First-principles data

Formula, System, Method, Remark, "Infrared intensity (per cell, field normal to the surface) [km/mol]"
AlN(101̄0) surface with each top-layer Al capped by one NH₂ and each top-layer N by one H, "band of the bend of NH bonded to Al and Si (mixed with the Al-N stretch of NH bonded to Al and Si; symmetric Si-C stretch of CH3 bonded to Si; the lower in wavenumber of 2 such; one mode per cell) at the reacting site after the step N-H* + SiMe3(NMe2) → N-SiMe3* + HNMe2, slab model with a cell area of 0.9 nm²", DFT (PBEsol), "not checked against measurements; the product may have lower forms; less sure, as it couples to atoms that were held", 2.7
otherwise H-terminated Si(110), "band of the rock of SiH3 bonded to Ge (2 modes per cell) at the reacting site before the step SiH3* → SiH* + H2(g) (at two bonded surface atoms (Ge-SiH3 and Ge-H)), slab model with a cell area of 1.3 nm²", DFT (PBEsol), not checked against measurements, 1.7